cyclo[CH(O)CH2CH2CHCHCH]* → cyclo[CCHCH(O)CH2CH2CH]* + H* on Ru(0001) | rev-vdW-DF2 (remark: this method missed its lab check) | intrinsic activation energy of the surface step, from the adsorbed reactant: 0.54 eV